First-principles data

the gas-phase ligand exchange Rh(CH2CHCH2)3 + AlH3 → RhH(CH2CHCH2)2 + AlH2(CH2CHCH2) / PBE0-D3(BJ) on a saddle from the learned potential OrbMol-v2 (remark: not checked against measurements; DFT didn't confirm this saddle) / transition-state energy without ZPE or thermal corrections vs. the free reactants (singlet route, step 2 of 2) -53.3 kJ mol⁻¹
Sn-alloyed Ru(0001), with a top-layer Sn fraction of 0.25 / RPBE (remark: the added element's arrangement is assumed) / WF 4.37 eV